{"formula": "the reaction SiClI3* → SiI3* + Cl* on Si-terminated ZrSi2(021) (axes c < a < b)", "xc": "RPBE//rev-vdW-DF2", "remark": "not checked against measurements", "reaction energy E_rxn, non-interacting separate adsorbates [eV]": -1.50}
{"formula": "gas-phase dissociative electron attachment e⁻ + SiH3(NHtBu) → SiH2(NHtBu)⁻ + H", "xc": "B2GP-PLYP-D3(BJ)//ωB97X-D3(BJ)", "remark": "not checked against measurements", "thermodynamic threshold (T = 0 K) [eV]": 2.76}
{"formula": "H-passivated Si(001)-(2×1) with a single Sn atom in the closest equivalent top-layer position that has no bond to the reaction site", "case": "reaction H* + H* → H2(g) (recombinative desorption) at neighbouring atoms of two dimers in one row (Si-H and Si-H), cell cross-section 2.36 nm² parallel to the surface", "xc": "transition-state theory on RPBE//r2SCAN+rVV10", "remark": "r2SCAN+rVV10 missed its lab check on barriers", "log10 of the rate constant in s⁻¹ at 400 °C": -1.4, "log10 of the rate constant in s⁻¹ at 600 °C": 2.2, "log10 of the rate constant in s⁻¹ at 800 °C": 4.4, "log10 of the rate constant in s⁻¹ at 1000 °C": 6.0}
{"formula": "trigonal NaCu4S4", "sg": "P-3m1, trigonal", "case": "structure optimized with r2SCAN", "xc": "HSE06 + Boltzmann transport with a constant mean free path", "remark": "the same calculation in r2SCAN missed its lab check; so anisotropic that a polycrystal's value can lie far from the mean; numerically unsure, as it hardly conducts in one direction", "ordinary Hall coefficient for B ∥ a and ωcτ ≪ 1 at 295 K (RH < 0 for electrons) [×10⁻¹⁰ m³/C]": 7.99, "low-field ordinary Hall coefficient RH at 295 K for B ∥ c [×10⁻¹⁰ m³/C]": 10.3, "direction-averaged initial slope dρ_H/dB of the ordinary Hall resistivity at 295 K (negative if electron-like) [×10⁻¹⁰ m³/C]": 8.75}
{"formula": "HfCp(NMe2)3 adsorbed on amorphous SiO2 with 4.1 F per nm²", "case": "non-dissociative adsorption, θ = 0.69 nm⁻²", "xc": "ωB97M-V//r2SCAN+rVV10", "remark": "not checked against measurements; one small patch, and a learned potential made the glass; the surface is metastable, as it has a lower form", "E_slab+ads − E_slab − E_ads,free [eV]": -1.30}
{"formula": "cyclo[CH(SiH3)CHCHCHCH] adsorbed on δ-phase Ni2Si(100) with Ni termination (axes b < a < c)", "xc": "r2SCAN+rVV10//rev-vdW-DF2", "remark": "the same calculation in rev-vdW-DF2 missed its lab check", "chemisorption or physisorption energy (negative if bound) [eV]": -3.48, "E_form (ref. SiH4(g), CH4(g), H2(g)) [eV]": 3.28}
{"formula": "polar orthorhombic (Pca21) ZrO2 with La on 6.25% of the cation sites and Nb on 6.25% of the cation sites", "case": "(001) thin film under -2% biaxial strain, one quasirandom Zr28La2Nb2O64 supercell", "xc": "r²SCAN", "remark": "not checked against measurements", "average low-frequency dielectric constant at constant strain": 27.0, "ε⊥ (static, normal to the film plane, fixed strain)": 30.8, "ε∞ (mean)": 5.12, "κ along the long axis a (static, fixed strain)": 22.3, "ε22^S (static)": 27.9, "εc at fixed strain (static, polar axis)": 30.8}
{"formula": "amorphous InGaZnO4 with a low mass density of 5.24 g cm⁻³", "case": "O atom (neighbours Ga at 1.75 Å (which has 3 O), Zn at 1.98 Å (5 O), Zn at 2.01 Å (4 O); 3.06 Å from the defect) at an O vacancy (charge +2; the missing O was bonded to 2 Ga and 1 Zn; nearest metals Ga at 2.3 Å, Ga at 2.8 Å, Zn at 3.4 Å and In at 4.0 Å)", "xc": "r²SCAN", "remark": "not checked against measurements; a learned potential made the glass; without the cell's charged background, about 0.2 eV higher per unit of positive charge; with the core hole its sign may differ", "initial-state oxygen 1s core-electron binding energy minus its mean value in the film without defects [eV]": -0.07, "O 1s binding energy shift in the initial-state approximation, relative to the same atom without the defect [eV]": 0.87}
{"formula": "HfO2(-111) (monoclinic, hydroxylated, 2.3 terminal OH nm⁻² + 2.3 bridging OH nm⁻²)", "case": "Hf atom (in C12H15HfO; bonded to O and 10 C, and to O of the surface) of the adsorbed product of the step O-Hf(MeCp)2(OMe)* + H2O → O-Hf(MeCp)2(OH)* + MeOH (earlier: Hf(MeCp)2Me(OMe) binds at O-H and loses Me as CH4), areal coverage of 0.76 per square nanometer", "xc": "PBEsol ΔSCF on r2SCAN+rVV10 geometries", "remark": "its lab check passed, but had no case like this; its calibration, in a metal, may not carry over; the product may have lower forms; less sure for a transition metal in a compound", "Hf 4f7/2 XPS peak position on a binding-energy scale zeroed at the adsorbate-free surface's vacuum level and calibrated with one measured line [eV]": 21.00}
{"formula": "B/P co-doped amorphous silica (3 B and 2 P per 14 Si, Si28B6P4O75 supercell)", "case": "one CO2 molecule, lowest-energy site in one cell, centered 2.8 Å from the nearest atom of the pristine glass, shortest O–O contact 2.78 Å", "xc": "PBE0-D3(BJ) on r2SCAN+rVV10 geometries", "remark": "not checked against measurements; the glass is a bond-switching model", "E_sol (vs. free gas, < 0 if bound) [eV]": -0.27}
{"formula": "the gas-phase reaction cyclo[CH2CH2CH2CHCH] → cyclo[CH2CHCH2CHCH] + H", "xc": "a collision-limit estimate on PBE0-D3(BJ) with Lindemann falloff", "remark": "not checked against measurements", "log10 of an upper bound on the rate constant in s⁻¹ at 300 °C, in 100 Pa of N2": -18.3}
{"formula": "gas-phase reaction BCl2(SH) → BCl2 + SH", "xc": "ωB97M-V//PBE0-D3(BJ) in PySCF", "remark": "not checked against measurements", "bond strength as the dissociation enthalpy at T = 298 K [kJ/mol]": 445.3}
{"formula": "α-Al2O3", "sg": "R-3c", "xc": "r²SCAN", "separation between the aluminum atom and each of its 3 nearest oxygen atoms [Å]": 1.85, "Al–O bond-stretching stiffness for each of the 3 O atoms closest to Al [eV/Å²]": 6.7, "interatomic distance r between Al and its 4th–6th closest O atoms [Å]": 1.97, "Al–O stretching force constant for the 4th to 6th nearest O atoms [eV/Å²]": 1.5}
{"formula": "surface reaction SiH3N(CH3)2_ads → N(CH3)2_ads + SiH3_ads over Mo(321)", "xc": "harmonic transition-state theory on r2SCAN+rVV10//rev-vdW-DF2", "remark": "the same calculation in rev-vdW-DF2 missed its lab check on barriers; it probably has a faster way to split", "log10 k_fwd (s⁻¹) at 200 °C": 11.1, "log10 k_fwd (s⁻¹) at 300 °C": 11.5, "log10 k_fwd (s⁻¹) at 400 °C": 11.7, "log₁₀(k_−1/s⁻¹), reverse step, per site with θ = 1 for each reacting adsorbate, T = 300 °C": 0.3, "log10 γ at 300 °C, γ = reaction probability per gas-surface collision": 0.0}
{"formula": "amorphous In-Ga-Zn oxide (In:Ga:Zn = 1:1:2)", "case": "O atom (bonded to 2 In and 2 Zn; 2.94 Å from the defect) at interstitial H (charge -1; as H on metal; nearest metals Ga at 1.6 Å, Zn at 1.9 Å, Zn at 2.3 Å, In at 3.0 Å and Zn at 3.2 Å)", "xc": "HSE06 on r2SCAN geometries", "remark": "such values missed their lab check; a learned potential made the glass; usually not the lowest form at this charge; includes a lasting rearrangement of the glass", "C_Q (e²qQ/h) of ¹⁷O [MHz]": -2.00}
{"formula": "isolated system of one neutral lithium atom and one neutral barium atom", "case": "unrestricted formalism, lowest electronic state obtained", "xc": "scalar-relativistic PBE0", "remark": "unlike r2SCAN's", "number of spin-up minus spin-down electrons with the atoms 0.1 Å apart": 1, "number of spin-up minus spin-down electrons with the atoms 0.5 Å apart": 1, "number of spin-up minus spin-down electrons with the atoms 2.4 Å apart": 1}
{"formula": "a-InGaZnO (In:Ga:Zn = 1:2:1)", "case": "Zn atom (bonded to 4 O; 3.56 Å from the defect) at interstitial H (charge -1; as H on metal; nearest metals Zn at 1.6 Å, In at 2.2 Å, Ga at 2.2 Å, Ga at 3.3 Å and Zn at 3.6 Å)", "xc": "HSE06 on r2SCAN geometries", "remark": "such values missed their lab check; a learned potential made the glass; usually not the lowest form at this charge; includes a lasting rearrangement of the glass", "C_Q(⁶⁷Zn) [MHz]": -10.6}
{"formula": "gas-phase reaction SbH2Ph → SbH + C6H6", "xc": "transition-state theory on ωB97M-V//PBE0-D3(BJ)", "remark": "not checked against measurements; the products need a change of spin", "log10 of the first-order rate coefficient at the high-pressure limit, in s⁻¹, at 200 °C": -4.6, "log10 of the first-order rate coefficient at the high-pressure limit, in s⁻¹, at 300 °C": -1.5, "log10 of the first-order rate coefficient at the high-pressure limit, in s⁻¹, at 400 °C": 0.6}
{"formula": "HfO2 with the monoclinic P21/c structure and dual cation substitution by La (12.5%) and Ta (12.5%)", "case": "fully relaxed, single Hf24La4Ta4O64 SQS", "xc": "r²SCAN", "remark": "not checked against measurements", "ε∞ (mean)": 4.67}
{"formula": "ordinary In-O bond in the near-interface region of a-SiO2 on a-InGaZnO4, model 2", "case": "0.4 Å into the amorphous SiO2 from interface 1, total charge 0, reaction: In-O + H2O → In-OH + H-O", "xc": "r2SCAN+rVV10", "remark": "one path at one site in one model; the bonds that change differ from those named; an end point may not be fully relaxed; not checked against measurements", "transition-state energy relative to the isolated neutral site and gas-phase H2O [eV]": 1.47}
{"formula": "Si", "case": "substitutional Ni atom, charge -1, spin 1/2, about Cs symmetry, nucleus: Si with 4 Si at 2.36 to 2.39 Å, 3.86 Å from the atom with the most spin, mean of 2 alike", "xc": "PBEsol on HSE06 geometries", "remark": "not the lowest state that a search found; the ground state is unsure", "Voronoi spin population of the atom [electrons]": 0.004}
{"formula": "isolated system of one neutral arsenic atom and one neutral rubidium atom", "case": "lowest-energy electronic solution found", "xc": "scalar-relativistic r2SCAN", "HOMO energy at 1.3 Å [eV]": -3.98, "HOMO energy at 1.4 Å [eV]": -4.00, "HOMO energy at 1.5 Å [eV]": -3.99, "HOMO energy at 1.6 Å [eV]": -3.97, "HOMO energy at 1.8 Å [eV]": -3.88, "HOMO energy at 2 Å [eV]": -3.77}
{"formula": "a Si dangling bond (backed by two Si and one O) near the interface of HfO2 on Si(001)", "case": "0.6 Å into the Si from interface 2, the lower (001) face of Si against HfO2, total charge 0, reaction: Si• + H2 → Si-H + H", "xc": "HISS", "remark": "one path at one site in one model; the released atom ends up bonded, not free; the same calculation in HSE06 missed its lab check", "EIS − E(DB⁰) − E(H2, gas) [eV]": 0.22, "energy of the transition state with respect to the neutral dangling bond plus free H2 [eV]": 0.95, "EFS relative to neutral DB + H2(g) [eV]": 0.26, "ΔE(∞), reactants and products each at infinite separation [eV]": 0.87}
{"formula": "reaction Al(NCO)2(g) + e⁻ → Al(NCO)⁺(g) + NCO(g) + 2e⁻", "xc": "r2SCAN-D4//ωB97X-D3(BJ)", "remark": "not checked against measurements", "thermodynamic threshold (T = 0 K) [eV]": 12.30}
{"formula": "ZrCl4(ads) on bare β-phase Si3N4(0001)", "case": "non-dissociative adsorption, θ = 0.67 nm⁻²", "xc": "RPBE-D3//r2SCAN+rVV10", "remark": "not checked against measurements; the surface is metastable, as it has a lower form", "E_slab+ads − E_slab − E_ads,free [eV]": -4.89}
{"formula": "cubic TaC", "sg": "Fm-3m, cubic", "case": "Au interstitial", "xc": "r²SCAN", "remark": "not checked against measurements; it pushes an atom of C off its site", "heat of solution of Au from bulk gold [eV]": 10.33}
{"formula": "cubic Al3Sc", "sg": "Pm-3m, cubic", "xc": "r2SCAN + defect scattering theory", "remark": "not checked against measurements", "vacancy resistivity per at.% of Al in excess of stoichiometry, dilute limit, for vacant Sc sites [μΩ-cm]": 17.6}
{"formula": "a-InGaZnO (In:Ga:Zn = 2:1:2)", "case": "O atom (of a hydroxyl; neighbours In at 2.16 Å (which has 6 O), In at 2.31 Å (6 O); H at 0.969 Å; 0.97 Å from the defect) at interstitial H (charge +1; as a hydroxyl; nearest metals In at 2.6 Å, In at 2.7 Å, Zn at 2.7 Å, Zn at 2.8 Å and Zn at 3.0 Å), broadening of 1 eV, energy axis shifted so the ZnO peak matches experiment", "xc": "LAK with a full core hole on r2SCAN geometries", "remark": "such values missed their lab check; a learned potential made the glass", "oxygen K-edge XAS onset (0.25 Mb cross-section threshold) [eV]": 532.78, "O K-edge XAS centroid (528–548 eV) [eV]": 538.95, "O K-edge XAS peak position (1st of 3 peaks) [eV]": 534.9, "O K-edge absorption peak energy (2nd of 3 peaks) [eV]": 538.2, "energy position of peak 3 of 3 in the O K-edge absorption spectrum [eV]": 542.6}
{"formula": "bare TiO2(101) (anatase)", "case": "reaction HfCl4 → HfCl3* + Cl* (dissociative adsorption), cell cross-section 1.16 nm² parallel to the surface", "xc": "ωB97M-V//r2SCAN+rVV10", "remark": "r2SCAN+rVV10 missed its lab check on barriers; a higher saddle may lie on the way", "ΔE‡ (from the adsorbed state) [eV]": 1.04, "transition-state energy relative to the separated reactants [eV]": -1.68, "reverse barrier [eV]": 0.25}
{"formula": "hexagonal Co", "sg": "P63/mmc, hexagonal", "case": "carbon atoms inserted at random interstitial positions, 3.1 for every 100 sites of the host lattice, starting from ferromagnetic order", "xc": "LDA on PBEsol geometries", "average local moment magnitude [μB]": 1.41, "maximum magnitude of the on-site magnetic moment [μB]": 1.59}
{"formula": "isolated system of one neutral rhodium atom and one neutral mercury atom", "case": "CM-frame energies, classical scattering off the repulsive wall of the lowest electronic state found", "xc": "scalar-relativistic r2SCAN", "remark": "not checked against measurements", "cross section for momentum transfer at an energy of 100 eV [Å²]": 5.53, "cross section for momentum transfer at an energy of 300 eV [Å²]": 3.60, "cross section for momentum transfer at an energy of 1000 eV [Å²]": 2.09, "cross section for momentum transfer at an energy of 3000 eV [Å²]": 1.18}
{"formula": "tetragonal CuAl2", "sg": "I4/mcm, tetragonal", "case": "Mo at the Al position", "xc": "LAK + defect scattering theory", "remark": "not checked against measurements", "Δρ0,avg/c in the dilute limit [μΩ cm per at.%]": 19.4}